DFT results

PBE+D4 run on In2TeSe (R3m), isolated sheet, 1 layer thick (remark: doubtful: it includes the strain energy of another functional's geometry) finished: ΔH_f = -0.3 eV per atom